Crystal & Space group & System & Method & Calculated band gap [eV] \\
\hline
LuAsO4 & P2/c & on the lattice of LuVO4 & DFT-HSE06 & 4.6 \\